Simulation summary

With r²SCAN, we obtain for Gd5In3O in I4/mcm a mean Bader atomic volume of gadolinium of 21.6 Å3, a mean Bader atomic volume of indium of 40.3 Å3 and a mean Bader atomic volume of oxygen of 13.7 Å3.